According to r2SCAN shifted to the HSE06 gap, Ba2ReO5 [Pnma] has a zero-frequency electronic refractive index of 2.28, an ion-clamped dielectric constant of 5.21, an optical constant n at 589 nm of 2.46, a long-wavelength birefringence of 0.043, a birefringence at 589 nm of 0.413 and a direct absorption onset at α = 1 μm⁻¹ of 1.47 eV.

At the r2SCAN+U shifted to the HSE06 gap level, Mn$_2$SnF$_8$ [C2/m, No. 12] shows a zero-frequency electronic refractive index of 1.52, an ion-clamped dielectric constant of 2.32, an optical constant n at 589 nm of 1.54, a long-wavelength birefringence of 0.025, a birefringence at 589 nm of 0.027 and an Abbe number (ν$_d$) of 54.

At the r2SCAN shifted to the HSE06 gap level, BaSrCaWO$_6$ [P-1, No. 2] shows a zero-frequency electronic refractive index of 2.03, an ion-clamped dielectric constant of 4.11, an optical constant n at 589 nm of 2.08, a long-wavelength birefringence of 0.014, a birefringence at 589 nm of 0.014 and an Abbe number (ν$_d$) of 28.

According to r2SCAN shifted to the HSE06 gap, MgSO$_4$ [I4$_1$/amd, No. 141] has a zero-frequency electronic refractive index of 1.65, an ion-clamped dielectric constant of 2.71, an optical constant n at 589 nm of 1.66, a long-wavelength birefringence of 0.052, a birefringence at 589 nm of 0.053 and an Abbe number (ν$_d$) of 91. Measurements on MgSO4 (rhombic) find a refractive index of 1.56 (at 589 nm).

According to r2SCAN+rVV10 shifted to the HSE06 gap, C$_{12}$H$_9$N$_2$O$_5$PV [P2$_1$/m, No. 11] has a zero-frequency electronic refractive index of 1.86, an ion-clamped dielectric constant of 3.46, an optical constant n at 589 nm of 1.92, a long-wavelength birefringence of 0.451, a birefringence at 589 nm of 0.509 and an Abbe number (ν$_d$) of 16.

According to r2SCAN shifted to the HSE06 gap, KTlOsF$_6$ [C2, No. 5] has a zero-frequency electronic refractive index of 1.57, an ion-clamped dielectric constant of 2.46, an optical constant n at 589 nm of 1.61, a long-wavelength birefringence of 0.011, a birefringence at 589 nm of 0.016 and a direct absorption onset at α = 1 μm⁻¹ of 2.32 eV.

According to r2SCAN+rVV10 shifted to the HSE06 gap, C$_5$H$_9$NO$_2$PbS [P2$_1$, No. 4] has a zero-frequency electronic refractive index of 1.93, an ion-clamped dielectric constant of 3.74, an optical constant n at 589 nm of 1.99, a long-wavelength birefringence of 0.107, a birefringence at 589 nm of 0.138 and an Abbe number (ν$_d$) of 22.

According to r2SCAN+rVV10 shifted to the HSE06 gap, C$_8$H$_{18}$Cl$_2$N$_2$O$_2$Zn [P-1, No. 2] has a zero-frequency electronic refractive index of 1.61, an ion-clamped dielectric constant of 2.60, an optical constant n at 589 nm of 1.63, a long-wavelength birefringence of 0.055, a birefringence at 589 nm of 0.057 and an Abbe number (ν$_d$) of 62.

At the r2SCAN+rVV10 shifted to the HSE06 gap level, Zr$_2$I$_5$Cl [Amm2, No. 38] shows a zero-frequency electronic refractive index of 2.75, an ion-clamped dielectric constant of 7.59, a long-wavelength birefringence of 1.421, a birefringence at 589 nm of 1.331, a direct absorption onset at α = 1 μm⁻¹ of 1.02 eV and a computed absorption onset relative to the band gap of 0.30 eV.

At the r2SCAN shifted to the HSE06 gap level, CsK$_2$B$_4$PO$_{10}$ [P-1, No. 2] shows a zero-frequency electronic refractive index of 1.55, an ion-clamped dielectric constant of 2.42, an optical constant n at 589 nm of 1.57, a long-wavelength birefringence of 0.038, a birefringence at 589 nm of 0.039 and an Abbe number (ν$_d$) of 80.

According to r2SCAN+rVV10 shifted to the HSE06 gap, Ba$_3$O$_2$Cl$_2$ [C2/m, No. 12] has a zero-frequency electronic refractive index of 1.73, an ion-clamped dielectric constant of 2.99, an optical constant n at 589 nm of 1.76, a long-wavelength birefringence of 0.022, a birefringence at 589 nm of 0.024 and an Abbe number (ν$_d$) of 35.

According to r2SCAN+rVV10 shifted to the HSE06 gap, RbAuI$_2$Br$_2$ [P2$_1$/c, No. 14] has a zero-frequency electronic refractive index of 2.57, an ion-clamped dielectric constant of 6.63, an optical constant n at 589 nm of 2.47, a long-wavelength birefringence of 0.326, a birefringence at 589 nm of 1.877 and a direct absorption onset at α = 1 μm⁻¹ of 1.70 eV.

According to r2SCAN shifted to the HSE06 gap, Cs2Na2ThO4 [C2/m] has a zero-frequency electronic refractive index of 1.79, an ion-clamped dielectric constant of 3.22, an optical constant n at 589 nm of 1.83, a long-wavelength birefringence of 0.078, a birefringence at 589 nm of 0.092 and an Abbe number (ν$_d$) of 28.

According to r2SCAN+rVV10 shifted to the HSE06 gap, C$_{12}$H$_6$F$_4$ [P-1, No. 2] has a zero-frequency electronic refractive index of 1.87, an ion-clamped dielectric constant of 3.50, an optical constant n at 589 nm of 1.98, a long-wavelength birefringence of 0.846, a birefringence at 589 nm of 1.047 and a direct absorption onset at α = 1 μm⁻¹ of 3.57 eV.

At the r2SCAN shifted to the HSE06 gap level, CaZnF$_4$ [Cmc2$_1$, No. 36] shows a zero-frequency electronic refractive index of 1.47, an ion-clamped dielectric constant of 2.16, an optical constant n at 589 nm of 1.48, a long-wavelength birefringence of 0.014, a birefringence at 589 nm of 0.015 and an Abbe number (ν$_d$) of 94. In experiments on CaZnF4 (I41/a), the refractive index is 1.455 (at 589 nm, least principal value).

According to r2SCAN+rVV10 shifted to the HSE06 gap, PtICl3 [C2/m] has a zero-frequency electronic refractive index of 2.74, an ion-clamped dielectric constant of 7.52, an optical constant n at 589 nm of 3.61, a long-wavelength birefringence of 0.376, a birefringence at 589 nm of 1.022 and a direct absorption onset at α = 1 μm⁻¹ of 1.73 eV.

According to r2SCAN shifted to the HSE06 gap, CaRu$_2$O$_6$ [P-31m, No. 162] has a zero-frequency electronic refractive index of 2.59, an ion-clamped dielectric constant of 6.69, an optical constant n at 589 nm of 3.01, a long-wavelength birefringence of 0.427, a birefringence at 589 nm of 0.611 and a direct absorption onset at α = 1 μm⁻¹ of 2.52 eV.

According to r2SCAN shifted to the HSE06 gap, KNaSeO3 [P-3m1] has a zero-frequency electronic refractive index of 1.68, an ion-clamped dielectric constant of 2.83, an optical constant n at 589 nm of 1.71, a long-wavelength birefringence of 0.120, a birefringence at 589 nm of 0.130 and an Abbe number (ν$_d$) of 41.

According to r2SCAN shifted to the HSE06 gap, TlBC$_4$N$_4$ [I4$_1$/a, No. 88] has a zero-frequency electronic refractive index of 1.71, an ion-clamped dielectric constant of 2.91, an optical constant n at 589 nm of 1.74, a long-wavelength birefringence of 0.020, a birefringence at 589 nm of 0.021 and an Abbe number (ν$_d$) of 34.

At the r2SCAN+rVV10 shifted to the HSE06 gap level, Sr3TeS2 [Immm] shows a zero-frequency electronic refractive index of 2.18, an ion-clamped dielectric constant of 4.76, an optical constant n at 589 nm of 2.30, a long-wavelength birefringence of 0.008, a birefringence at 589 nm of 0.015 and an Abbe number (ν$_d$) of 13.

At the r2SCAN+rVV10 shifted to the HSE06 gap level, RaSr$_2$Po$_3$ [P-3m1, No. 164] shows a zero-frequency electronic refractive index of 2.52, an ion-clamped dielectric constant of 6.36, an optical constant n at 589 nm of 2.86, a long-wavelength birefringence of 0.015, a birefringence at 589 nm of 0.044 and a direct absorption onset at α = 1 μm⁻¹ of 2.31 eV.

At the r2SCAN+U+rVV10 shifted to the HSE06 gap level, K$_2$TlCrCl$_6$ [P2$_1$/c, No. 14] shows a zero-frequency electronic refractive index of 1.85, an ion-clamped dielectric constant of 3.42, an optical constant n at 589 nm of 1.92, a long-wavelength birefringence of 0.020, a birefringence at 589 nm of 0.026 and an Abbe number (ν$_d$) of 15.

According to r2SCAN shifted to the HSE06 gap, Ba$_2$HgO$_3$ [R-3m, No. 166] has a zero-frequency electronic refractive index of 1.92, an ion-clamped dielectric constant of 3.70, an optical constant n at 589 nm of 1.98, a long-wavelength birefringence of 0.204, a birefringence at 589 nm of 0.235 and an Abbe number (ν$_d$) of 20.

According to r2SCAN+rVV10 shifted to the HSE06 gap, CsFe$_2$S$_3$ [Cmcm, No. 63] has a zero-frequency electronic refractive index of 2.41, an ion-clamped dielectric constant of 5.80, an optical constant n at 589 nm of 2.72, a long-wavelength birefringence of 0.435, a birefringence at 589 nm of 0.632 and a direct absorption onset at α = 1 μm⁻¹ of 2.51 eV.